{"compound": "CsAlTe2 (010) surface", "space_group": "C2/c, No. 15", "method": "r2SCAN", "IP [eV]": 4.46}
{"compound": "NaB3N (0001) surface", "space_group": "P-3m1, No. 164", "method": "r2SCAN", "IP [eV]": 1.15}
{"compound": "Na4CuSc2In3ZrS12", "space_group": "P21/m", "system": "(001) surface", "method": "r2SCAN+rVV10", "IP [eV]": 5.93}
{"compound": "LiCa2AsSe (11-28) surface", "space_group": "P63/mmc, No. 194", "method": "r2SCAN+rVV10", "IP [eV]": 4.07}
{"compound": "corundum-type indium sesquioxide (01-12) surface", "space_group": "R-3c, No. 167", "experiment": "In2O3 (Ia-3): ionisation energy 8.15 eV", "method": "r2SCAN", "IP [eV]": 6.17}
{"compound": "MgPdBr6 (0001) surface", "space_group": "P-31c, No. 163", "method": "r2SCAN", "IP [eV]": 7.36}
{"compound": "RbHfReN4 (0001) surface", "space_group": "R-3m, No. 166", "method": "r2SCAN+rVV10", "IP [eV]": 3.83}
{"compound": "Ta(SeO3)F3", "space_group": "R-3", "system": "(0001) surface", "method": "r2SCAN+rVV10", "IP [eV]": 9.42}
{"compound": "CaMg2N2", "space_group": "P-3m1", "system": "(0001) surface", "method": "r2SCAN", "IP [eV]": 3.23}
{"compound": "cadmium silicon phosphide (100) surface", "space_group": "P41212, No. 92", "method": "r2SCAN+rVV10", "IP [eV]": 5.52}
{"compound": "BiAlSe3 (010) surface", "space_group": "Ama2, No. 40", "method": "r2SCAN+rVV10", "IP [eV]": 6.09}
{"compound": "Rb3BAs2 (11-1) surface", "space_group": "C2/c, No. 15", "method": "r2SCAN+rVV10", "IP [eV]": 2.25}
{"compound": "BaSrBiInSeS4 (010) surface", "space_group": "Cmc21, No. 36", "method": "r2SCAN+rVV10", "IP [eV]": 5.44}
{"compound": "1T-platinum(IV) sulfide (0001) surface", "method": "r2SCAN+rVV10", "IP [eV]": 5.99}
{"compound": "GeMo2O5 (10-1) surface", "space_group": "C2/c, No. 15", "method": "r2SCAN+U", "IP [eV]": 5.23}
{"compound": "ordered In1.5Ga0.5O3 (21-31) surface", "space_group": "R-3, No. 148", "method": "r2SCAN", "IP [eV]": 6.20}
{"compound": "B2 cesium iodide (110) surface", "experiment": "CsI (Pm-3m): ionisation energy 6.4 eV (photoemission threshold)", "method": "r2SCAN+rVV10", "IP [eV]": 5.19}
{"compound": "Ca3SbBO3", "space_group": "P63/mmc", "system": "(11-28) surface", "method": "r2SCAN", "IP [eV]": 3.67}
{"compound": "rock-salt magnesium selenide (100) surface", "method": "r2SCAN+rVV10", "IP [eV]": 5.53}
{"compound": "Al3SbP2 (103) surface", "space_group": "P-421m, No. 113", "method": "r2SCAN+rVV10", "IP [eV]": 5.37}
{"compound": "LaBN2 (01-12) surface", "space_group": "R-3c, No. 167", "method": "r2SCAN+rVV10", "IP [eV]": 2.79}
{"compound": "Ta3O7Br", "space_group": "Cmcm", "system": "(010) surface", "method": "r2SCAN", "IP [eV]": 7.41}
{"compound": "ThZr2N4", "space_group": "Cmcm", "system": "(130) surface", "method": "r2SCAN", "IP [eV]": 3.42}
{"compound": "NaY3GeS3", "space_group": "I4132", "system": "(100) surface", "method": "r2SCAN", "IP [eV]": 3.61}